DFT results

[r²SCAN] ScZr₂N₂ (space group Immm): resistivity at 300 K of a square wire 8 nm wide in r2SCAN, with any correction for spin-orbit coupling = 38.9 μΩ cm, Drude lifetime of the electrons at 300 K in r2SCAN, with any correction for spin-orbit coupling = 6.6 fs, phonon-limited resistivity at 77 K by Ziman's formula in r2SCAN, with any correction for spin-orbit coupling = 3.40 μΩ cm, plasma energy in r2SCAN, with any correction for spin-orbit coupling = 4.33 eV, rise of the phonon-limited resistivity with temperature at 300 K in r2SCAN, with any correction for spin-orbit coupling = 0.428 % per K, ratio of the highest to the lowest resistivity by direction = 1.63
[r²SCAN] Sc₅GeS₅ (space group C2/m): resistivity at 300 K of a square wire 8 nm wide in r2SCAN, with any correction for spin-orbit coupling = 44.3 μΩ cm, Drude lifetime of the electrons at 300 K in r2SCAN, with any correction for spin-orbit coupling = 21.5 fs, phonon-limited resistivity at 77 K by Ziman's formula = 2.32 μΩ cm, plasma energy in r2SCAN, with any correction for spin-orbit coupling = 2.95 eV, rise of the phonon-limited resistivity with temperature at 300 K in r2SCAN, with any correction for spin-orbit coupling = 0.401 % per K, ratio of the highest to the lowest resistivity by direction in r2SCAN, with any correction for spin-orbit coupling = 1.26